DFT results

RhZnZr in Cmcm by DFT (r2SCAN) => permittivity at 633 nm (ε1) -0.34, permittivity at 633 nm (ε2) 15
C₂InSV₄ in P6̄m2 by DFT (r2SCAN) => permittivity at 633 nm (ε1) 1.8, permittivity at 633 nm (ε2) 19
As₂Ca₂Sb in P4/mbm by r²SCAN+rVV10 => permittivity at 633 nm (ε1) -1.3, permittivity at 633 nm (ε2) 16
Ge₃NbPt₄Y₂ in P4̄m2 by DFT (r2SCAN) => permittivity at 633 nm (ε1) 8.2, permittivity at 633 nm (ε2) 15
Sc2MgMn in P4/mmm by DFT (r2SCAN) => permittivity at 633 nm (ε1) -4.1, permittivity at 633 nm (ε2) 13
Al₂GaV₅ in I4/mmm by DFT (r2SCAN) => permittivity at 633 nm (ε1) 2.0, permittivity at 633 nm (ε2) 23
Sc8PSe3S3 in R-3m by DFT (r2SCAN) => permittivity at 633 nm (ε1) -4.5, permittivity at 633 nm (ε2) 8.6
Ta4Nb4Au in I4/mmm by DFT (r2SCAN) => permittivity at 633 nm (ε1) -6.8, permittivity at 633 nm (ε2) 24
CuSn4 in I4/mmm by DFT (r2SCAN) => permittivity at 633 nm (ε1) -32, permittivity at 633 nm (ε2) 15
AgAmP₂Zn in P3m1 by DFT (r2SCAN) => permittivity at 633 nm (ε1) 8.5, permittivity at 633 nm (ε2) 6.6
GaInMg₂Pd₂ in Pmc2₁ by DFT (r2SCAN) => permittivity at 633 nm (ε1) -9.3, permittivity at 633 nm (ε2) 16
Al₂Pt₉Y in P4/mmm by DFT (r2SCAN) => permittivity at 633 nm (ε1) 15, permittivity at 633 nm (ε2) 30
Cu₂NiZn in P4/mmm by DFT (r2SCAN) => permittivity at 633 nm (ε1) -5.7, permittivity at 633 nm (ε2) 28
CaGa₂Sc in Amm2 by DFT (r2SCAN) => permittivity at 633 nm (ε1) -1.2, permittivity at 633 nm (ε2) 19
La6GeAs5 in C2/m by r²SCAN+rVV10 => permittivity at 633 nm (ε1) 5.6, permittivity at 633 nm (ε2) 7.7
AuCu₄Ga₃La₂ in P4̄m2 by DFT (r2SCAN) => permittivity at 633 nm (ε1) -9.3, permittivity at 633 nm (ε2) 15
Cu₄Si₂Zr₃ in P6̄2m by DFT (r2SCAN) => permittivity at 633 nm (ε1) 7.6, permittivity at 633 nm (ε2) 24
Co₃NiSi₄ in R3 by DFT (r2SCAN) => permittivity at 633 nm (ε1) 12, permittivity at 633 nm (ε2) 15
Ir5Ga2Si in Pbam by DFT (r2SCAN) => permittivity at 633 nm (ε1) 9.0, permittivity at 633 nm (ε2) 31
AsIn₂ in P3̄m1 by r²SCAN+rVV10 => permittivity at 633 nm (ε1) -2.8, permittivity at 633 nm (ε2) 37
AgCa₂Cu₃P₄ in P4̄m2 by DFT (r2SCAN) => permittivity at 633 nm (ε1) 4.8, permittivity at 633 nm (ε2) 4.7
Pd₈Ti₂Zr in C2/m by DFT (r2SCAN) => permittivity at 633 nm (ε1) 9.5, permittivity at 633 nm (ε2) 26
CuZn3Ga in Cmcm by DFT (r2SCAN) => permittivity at 633 nm (ε1) -14, permittivity at 633 nm (ε2) 37
Hf₃P₄Ru₄ in Immm by DFT (r2SCAN) => permittivity at 633 nm (ε1) 6.4, permittivity at 633 nm (ε2) 21